Calculated properties

According to DFT (r2SCAN), Bi1 Rb3 in P6$_{3}$/m has a theoretical band gap of 0.0 eV.
At the DFT-PBE level, Cu1 O8 Ta3 in Amm2 (ISPIN = 1) shows a volume of 12 Å³/atom.
At the DFT (r2SCAN) level, Cs8 I7 in Fm$\bar{3}$m shows a largest atomic moment of 0.02 μB.
At the DFT (r2SCAN) level, Bi1 Mn3 Sb2 in Cmcm shows a density of 7.57 g/cm³, an energy above competing phases of 1 meV/atom, a cohesive energy of 3.01 eV/atom and a states at Fermi level of 0.41 per eV per atom.
According to DFT (r2SCAN), Fe1 Se3 Te1 Zn3 in Pmm2 has a density of 5.31 g/cm³, an energy above competing phases of 65 meV/atom and a cohesive energy of 2.97 eV/atom.
According to DFT (r2SCAN), KPd2As2 in I4/mmm has a magnetic moment of 0.0 μB/atom.
According to a learned potential, on a structure that the potential relaxed and DFT didn't, ScNi4B2 in P42/mnm has a volume by a learned potential, on a structure that it relaxed and DFT didn't of 10.28 Å³ per atom, a formation energy by a learned potential, on a structure that it relaxed and DFT didn't of -0.459 eV per atom and an energy above rivals by a learned potential, on a structure that it relaxed and DFT didn't of 51 meV per atom.
At the DFT-PBE level, H1 O3 V3 in Pm$\bar{3}$m shows a bulk modulus of 258 GPa.
According to r2SCAN with spin-orbit coupling, self-consistent, CaCu5-type YCo$_{5}$ has a self-consistent anisotropy constant K in r2SCAN of 3.24 MJ/m³ and a self-consistent anisotropy energy per magnetic atom in r2SCAN of 0.335 meV.
At the DFT (r2SCAN) level, Al2 B1 La1 Ru2 in P4/mmm shows a bulk modulus of 139 GPa.
According to r2SCAN+D4, C$_{2}$H$_{5}$NCl in C2/m has a formation energy of -0.2 eV/atom.
At the r2SCAN+rVV10 level, ordered La$_{2}$ZnSb$_{2.5}$As$_{1.5}$ in Pmm2 shows a magnetic moment of 0.0 μB/atom.
According to rev-vdW-DF2, As1 I3 in R$\bar{3}$ has a formation energy of -0.2 eV/atom. When As1 I3 (R-3) is measured, the formation enthalpy is -0.151 eV/atom (D0_5, trigonal, 298 K).
At the DFT (r2SCAN) level, O5 S2 Ti2 Y2 in I4/mmm shows a density of 4.25 g/cm³, an energy above competing phases of -35 meV/atom and a cohesive energy of 6.62 eV/atom.
According to r2SCAN+rVV10, Cl6 La1 Li1 Rb2 in P2$_{1}$/c has a volume of 29 Å³/atom.
At the DFT-PBE level, Na6BiSb in R-3m shows a density of 3.52 g/cm³, an energy above competing phases of 19 meV/atom, a cohesive energy of 1.86 eV/atom and a states at Fermi level of 0.003 per eV per atom.
At the r2SCAN+rVV10 level, Ag1 Ba1 F1 Te1 in P4/nmm shows a magnetic moment of 0.0 μB/atom.
At the DFT-PBEsol level, Na11 S24 Ti2 Zr8 in C2/m (remark: the magnetic order is undecided) shows a largest atomic moment of 0.55 μB, a magnetisation of 0.03 T and a size of the spin polarisation at Fermi level of 59 %.
At the DFT (r2SCAN) level, Pt5 Y1 in F$\bar{4}$3m shows a volume of 17 Å³/atom.
At the DFT-PBEsol level, Bi2 Co1 Fe1 O6 in P4mm shows a formation energy of -1.2 eV/atom.
According to DFT-PBE, K2 P2 Pt1 in Cmcm has a theoretical least direct gap of 1.58 eV.
According to DFT-PBE, Al1 Na1 Se2 in I4/mcm has a density of 3.65 g/cm³, an energy above competing phases of 19 meV/atom and a cohesive energy of 3.46 eV/atom.
At the r2SCAN disordered spins, mean field level, Co3 Ni1 in P6$_{3}$/mmc (transition: Curie) shows a mean-field Curie temperature from disordered spins of 2625 K.
According to DFT (r2SCAN), KOCN in R3m has a volume of 20 Å³/atom.